DFT results

* RbPSe6 in Pca21: r²SCAN+rVV10 mean Rb Bader volume 28.2 Å³, mean P Bader volume 14.9 Å³, mean Se Bader volume 31.2 Å³
* orthorhombic Ir3Fe5 in Cmmm, #65: r2SCAN mean Fe Bader volume 10.2 Å³, mean Ir Bader volume 18.2 Å³
* tetragonal ZnMgLaCa in P4mm, #99: r2SCAN mean Ca Bader volume 16.8 Å³, mean La Bader volume 29.2 Å³, mean Mg Bader volume 35.6 Å³, mean Zn Bader volume 32.4 Å³
* monoclinic ScVO8Se2 in P21/c, #14: r2SCAN mean Sc Bader volume 8.6 Å³, mean V Bader volume 6.6 Å³, mean Se Bader volume 15.8 Å³, mean O Bader volume 14.5 Å³
* Co7Pt6 in R-3m: r2SCAN mean Co Bader volume 9.8 Å³, mean Pt Bader volume 16.8 Å³
* tetragonal Pd9Zr2Ca in P4/mmm, #123: r2SCAN mean Ca Bader volume 11.4 Å³, mean Zr Bader volume 12.4 Å³, mean Pd Bader volume 17.8 Å³
* trigonal In2Zr8C3N3 in P-3m1, #164: r2SCAN mean Zr Bader volume 13.1 Å³, mean In Bader volume 28.3 Å³, mean C Bader volume 14.5 Å³, mean N Bader volume 12.9 Å³
* monoclinic Zn2Rb5FrO5 in Cm, #8: r2SCAN mean Fr Bader volume 40.4 Å³, mean Rb Bader volume 26.1 Å³, mean Zn Bader volume 15.1 Å³, mean O Bader volume 18.9 Å³
* tetragonal La7GeBi2N2 in I4/mmm, #139: r²SCAN+rVV10 mean La Bader volume 24.3 Å³, mean Ge Bader volume 35.3 Å³, mean Bi Bader volume 49.8 Å³, mean N Bader volume 14.1 Å³
* tetragonal CuPt4Y2P3 in P-4m2, #115: r2SCAN mean Y Bader volume 14.8 Å³, mean Pt Bader volume 20.3 Å³, mean Cu Bader volume 12.2 Å³, mean P Bader volume 15.3 Å³
* orthorhombic Ga2LaCa in Amm2, #38: r2SCAN mean Ca Bader volume 16.1 Å³, mean La Bader volume 27.4 Å³, mean Ga Bader volume 32.8 Å³
* orthorhombic Cu5Sc6Si in Cmmm, #65: r2SCAN mean Sc Bader volume 11.5 Å³, mean Cu Bader volume 21.9 Å³, mean Si Bader volume 26.5 Å³
* rhombohedral Nb2PTe2 in R-3m, #166: r²SCAN+rVV10 mean Nb Bader volume 14.1 Å³, mean P Bader volume 18.9 Å³, mean Te Bader volume 34.4 Å³
* hexagonal BiPtBa in P-6m2, #187: r²SCAN+rVV10 mean Ba Bader volume 27.6 Å³, mean Pt Bader volume 31.8 Å³, mean Bi Bader volume 32.8 Å³
* orthorhombic CuSr2 in Pnma, #62: r²SCAN+rVV10 mean Sr Bader volume 37.5 Å³, mean Cu Bader volume 38.5 Å³
* huntite-type YGa3B4O12: r2SCAN mean Y Bader volume 12.7 Å³, mean Ga Bader volume 6.9 Å³, mean B Bader volume 1.4 Å³, mean O Bader volume 12.7 Å³